r2SCAN meta-GGA predicts that a (11-20)-oriented surface of trigonal PtNi3Al6 [P3m1] (8.1-Å-thick slab) has a density of states within about 0.2 eV of the Fermi energy of 0.380 states/eV per atom.

r2SCAN meta-GGA predicts that the (100) surface of FeCoPt4Ni2 [I4/mmm] (3.8 Å film) (remark: doubtful: it includes the strain energy of another functional's geometry) has a surface energy of 2.28 J m⁻².